Simulation summary

compound & theory & remark & valence offset (film less substrate) [eV] & conduction offset (film less substrate) [eV] \\
\hline
Pb$_2$OClF(001) grown on CuInS$_2$(101) & r2SCAN+rVV10 with HSE06 band edges & - & -1.31 & 0.836 \\
Fd-3m Si(100) on Pm-3m SrZrO3(100) & r2SCAN+rVV10 with HSE06 band edges & - & 3.29 & -0.447 \\
LaGaO$_3$(110) grown on rhombohedral Ga$_2$O$_3$(01$\bar{1}$2) & r2SCAN+rVV10 with HSE06 band edges & - & 0.0534 & 0.923 \\
hexagonal CdS(10$\bar{1}$0) grown on GeS$_2$(001) & r2SCAN+rVV10 with HSE06 band edges & - & 0.811 & -0.456 \\
R-3 CaPdF6(01-12) on Cmc21 Si2N2O(100) & r2SCAN+rVV10 with HSE06 band edges & - & -2.41 & -4.62 \\
C2/c Y2MoO6(100) on Fm-3m CaF2(110) & r2SCAN+rVV10 with HSE06 band edges & - & 3.63 & -2.53 \\
cubic GeTe(110) grown on Mg$_2$GeO$_4$(110) & r2SCAN+rVV10 with HSE06 band edges & - & 3.84 & -1.13 \\
P63/mmc WSe2(0001) on Pnma GeSe(100) & r2SCAN+rVV10 with HSE06 band edges & - & -0.311 & -0.227 \\
CuCl(110) grown on GaP(110) & r2SCAN+rVV10 with HSE06 band edges & - & -0.216 & -0.0646 \\
PtO$_2$(010) grown on MgB$_9$N(01$\bar{1}$5) & r2SCAN+rVV10 with HSE06 band edges & - & -0.463 & -0.703 \\
F-43m BeSe(111)A on R-3m YOF(0001) & r2SCAN+rVV10 with HSE06 band edges & - & 3.11 & -0.217 \\
MoO$_3$(100) grown on GaP(100), fit 2 & r2SCAN+rVV10 with HSE06 band edges & - & -1.63 & -0.639 \\
RbTbSe$_2$(10$\bar{1}$4) grown on InP(110) & r2SCAN+rVV10 with HSE06 band edges & 4f levels left out & -0.125 & 1.03 \\
Ge$_2$As$_2$Te$_5$(0001) grown on hexagonal MoS$_2$(0001) & r2SCAN+rVV10 with HSE06 band edges & - & 0.663 & -0.332 \\
GdScO$_3$(110) grown on ZnO(10$\bar{1}$0) & r2SCAN+rVV10 with HSE06 band edges & 4f levels left out & -1.02 & 2.74 \\
F-43m ZnS(110) on R3c BiAlO3(11-20) & r2SCAN+rVV10 with HSE06 band edges & - & 1.40 & 1.12 \\